Simulation summary

1. AlN–Al0.4375Ga0.5625N heterointerface, coherently strained to (10−10)-oriented AlN: HSE06 + spin-orbit coupling CBM of the second layer relative to the first layer -0.783 eV, computed Eg(first layer) 5.635 eV, computed Eg(second layer) 4.329 eV